DFT results

Within r²SCAN on r²SCAN+rVV10 geometries, the reaction Si-O + H2O → Si-OH + H-O of one molecule with one Si-O bond in Zn2SiO4 (amorphous) (for cleavage of one typical Si–O bond of length 1.65 Å, Si center bound to 4 O, departing O bound to 1 Si and 2 Zn, angles at O of 117° and 134° to the bond) (remark: barely checked against measurements; a learned potential made the glass; other bonds change too; probably about 0.2 eV too low, to judge by coupled cluster on molecules; the search is unsure in glasses with a metal; the highest of 2 saddles) is found to have a transition-state energy (relative to the free gas and the empty glass) of 1.79 eV.
Within DFT-r2SCAN, (Zn, Hf)-codoped w-AlN with Zn on 12.5% and Hf on 12.5% of cation sites (stress-free, Al36Zn6Hf6N48 SQS supercell, one configuration) is found to have a longitudinal sound speed along c at open circuit of 8.04 km/s.
Within TASK, DB_N (Si–N–Si site) in the vicinity of the SiO2-on-Si3N4 interface (d_int = 2.9 Å (in a-Si3N4, from interface #2)) (remark: one site in one model; the same calculation in HSE06 missed its lab check) is found to have a transition level above valence band of amorphous Si3N4 (0/-1) of 0.69 eV.
the reaction CH3CH2CH2CH* → CH3CH2CH2C* + H* on N/Ti-terminated TiN(100) was studied in rev-vdW-DF2 (remark: this method missed its lab check), where its activation barrier from the adsorbed reactant equals 1.10 eV.